Computed values

| Formula | Case | Theory | Remark | Solute segregation energy, referenced to a substitutional site in bulk Ir (negative values favour segregation) [eV] |
|---|---|---|---|---|
| W at the Σ5 (001) twist grain boundary in fcc Ir | substituting on the most compressed Ir site, one solute atom per 0.74 nm² | DFT-r2SCAN | this method missed its lab check | 0.11 |